DFT results

NbFeAs [P-62m] / SevenNet-0 (machine-learned potential) (remark: not the ground state) / compression modulus 206 GPa
Hg3Mg3Se5Te [P3m1, No. 156] / GGA-PBEsol / compression modulus 47 GPa
YLu2Au3 [P4/mmm] / PET-OMAD-S (machine-learned potential) / compression modulus 94 GPa
MgAg2ZrSe4 [I-4] / HSE / compression modulus 46 GPa
intermetallic LiNbRhTl [F-43m, No. 216] / vdW-DF-C09 / compression modulus 145 GPa
FrKGaAgCl6 [F-43m] / GGA-PBEsol / compression modulus 35 GPa
ordered Cd0.2Hg0.8Se0.6Te0.4 [Cm, No. 8] / r²SCAN / compression modulus 45 GPa
titanium thallium oxide Ti6Tl2O [Fm-3m, No. 225] / SevenNet-0 (machine-learned potential) / compression modulus 139 GPa
tungsten selenide W5Se2 [I4/mmm, No. 139] / HSE06+D3(BJ) / compression modulus 160 GPa
uranium cobalt carbide U2CoC2 [I4/mmm, No. 139] / MACE-MPA-0 (machine-learned potential) / compression modulus 150 GPa
intermetallic MgHfBi [P4/nmm, No. 129] / SG4 / compression modulus 71 GPa
ordered Ga0.5Al0.5Ni [Fm-3m, No. 225] / GGA-PBEsol / compression modulus 175 GPa